Formula; Symmetry; Theory; Shortest O–O bond length [angstrom]; Shortest K–O bond length [angstrom]
orthorhombic potassium oxide (KO₂); Immm, No. 71; r2SCAN; 1.33; 2.69